First-principles data

Within r2SCAN, a (100) slab of orthorhombic AsGa2N (Pmn21) (7.1 Å film) is found to have an electron affinity of 3.90 eV. Within PBE+D3(BJ), a 2D sheet of rhombohedral InSSe2Y (R3m) (2 layers) (remark: doubtful) is found to have an electron affinity of 6.00 eV. The (100) surface of Ga2AlAsSb2 (Imm2) (8.6 Å film) was studied in SCAN, where its electron affinity equals 4.26 eV. Within PBE, a (11-20) slab of rhombohedral GeSi (R-3m) (6.0 Å film, hydrogen-capped) is found to have an electron affinity of 3.33 eV. A sheet of Hg3AsSe4I (P63mc) (1 layer) was studied in revPBE+D3 (remark: doubtful), where its electron affinity equals 3.44 eV. A (10-10) slab of trigonal Al2N3Y (P-3m1) (13.4 Å film) was studied in PBEsol, where its electron affinity equals 2.09 eV. Within HSE06@PBE, a (10-10) slab of rhombohedral lanthanum yttrium oxide (R32) (5.2 Å film) is found to have an electron affinity of 1.51 eV. A 2D sheet of rhombohedral BiSbSeTe2 (R3m) (1 layer) was studied in PBE+D3(BJ) (remark: doubtful), where its electron affinity equals 4.34 eV.